DFT results

We ran PBE on trigonal LiScZn$_{2}$Si$_{2}$ (P$\bar{3}$m1) (remark: metallic, and in good metals electrons carry most of the heat) and found that its mean sound velocity (Debye average) is 3.77 km/s, its maximum sound velocity over all directions is 6.61 km/s, its minimum sound velocity over all directions is 3.00 km/s, its characteristic acoustic impedance of the polycrystalline material is 24.2 MRayl and its minimum lattice thermal conductivity at 300 K (Cahill model) is 0.98 W/mK.

We ran r²SCAN+rVV10 on orthorhombic potassium lead chloride (KPb$_{2}$Cl$_{5}$) (Cmmm) and found that its E$_{f}$ is -1.6 eV atom⁻¹.

When tetragonal Pu$_{3}$Ru$_{2}$Hg (P4/mmm) is calculated with PBE, the density is 14.58 g/cc, the decomposition energy (negative if stable) is 2 meV atom⁻¹, the cohesive energy is 4.12 eV atom⁻¹ and the Fermi-level density of states is 2.61 per eV per atom.

We ran r²SCAN on rhombohedral La$_{2}$MgRuO$_{6}$ (R$\bar{3}$) and found that its calculated energy band gap is 0.4 eV.